Te⁻ + S channel of DEA to gaseous TeS by ωB97M-V//ωB97X-D3(BJ) (remark: not checked against measurements) => thermochemical threshold energy at 0 K 1.26 eV
F-loss channel forming MoCl2⁻ in DEA to gaseous MoFCl2 by ωB97M-V//ωB97X-D3(BJ) (remark: not checked against measurements) => thermochemical threshold energy at 0 K 2.86 eV